Within DFT-PBEsol, W3Ru in Pm-3m is found to have a mean density of states in a window of roughly ±0.2 eV centred on EF of 0.954 states/eV per atom, a Fermi velocity averaged over the Fermi surface of 5.929 10⁵ m/s, a ħω_p (directional average) of 8.250 eV and an orientationally averaged ρλ figure of merit of 4.982 10⁻¹⁶ Ω m².
InGa2AsSb2 in P3m1 was studied in MS0, where its mean density of states in a window of roughly ±0.2 eV centred on EF equals 0.066 states/eV per atom.